1. TaCo2Cu intermetallic (P3m1, No. 156), (11-20) slab, 4.0 Å film: DFT (PBEsol) work function 4.08 eV
2. PtAl3 (Pm-3m): DFT-LDA density of states within about 0.4 eV of the Fermi level 0.427 states/eV per atom